{"compound": "orthorhombic VMg3O4", "space_group": "Cmmm, orthorhombic", "system": "at a temperature of 300 K", "method": "r2SCAN+U", "median MFP of heat-carrying phonons [nm]": 53, "median vg (heat carriers) [km s⁻¹]": 5.1, "κ-weighted median phonon relaxation time [ps]": 9.4}
{"compound": "triclinic TaLu3O7", "space_group": "P-1, triclinic", "system": "conduction-band electrons", "method": "HSE06 + spin-orbit coupling", "S at carrier concentration 1e+18 cm⁻³ and T = 900 K [uV/K]": -753, "S at carrier concentration 1e+19 cm⁻³ and T = 900 K [uV/K]": -555, "S at carrier concentration 1e+20 cm⁻³ and T = 900 K [uV/K]": -357, "S at carrier concentration 1e+21 cm⁻³ and T = 900 K [uV/K]": -166}